Simulation summary

The reaction MoO2Br2 → MoO2Br* + Br* on clean (111) facet of Cu (0.88 nm² cell) was studied in r2SCAN+rVV10 (remark: not checked against measurements), where its reaction energy (from the separated reactants to the adsorbed products) equals -2.15 eV.

the gas-phase reaction CoCp(C2H4)(CO) → CoCp(C2H4) + CO was studied in a collision-limit estimate on PBE0-D3(BJ) (remark: not checked against measurements), where its log10 of an upper bound on the high-pressure rate constant in s⁻¹ (200 °C) equals 6.9, its log10 of an upper bound on the high-pressure rate constant in s⁻¹ (300 °C) equals 8.9 and its log10 of an upper bound on the high-pressure rate constant in s⁻¹ (400 °C) equals 10.4.

Within binary-encounter-Bethe (BEB) theory on Hartree-Fock orbitals with an ωB97M-V threshold, gaseous InMe2(SiH3) (name: dimethyl(silyl)indium) (remark: not checked against measurements) is found to have a total electron-impact ionization cross section at 70 eV of 14.7 Å², a total electron-impact ionization cross section at 100 eV of 14.1 Å², a total electron-impact ionization cross section at 200 eV of 11.0 Å², a total electron-impact ionization cross section at 500 eV of 6.45 Å² and a total electron-impact ionization cross section at 1000 eV of 3.92 Å².

A Ga atom (bonded to 4 O; 3.96 Å from the defect) at interstitial H (charge +1; as a hydroxyl; nearest metals Ga at 2.4 Å, Ga at 2.4 Å, Ga at 2.9 Å, Ga at 3.1 Å and Ga at 3.7 Å) in non-crystalline Ga-Zn oxide of metal composition Ga:Zn = 1:1 was studied in HSE06 on r2SCAN geometries (remark: such values missed their lab check; a learned potential made the glass), where its quadrupole coupling C_Q of ⁷¹Ga equals 14.0 MHz.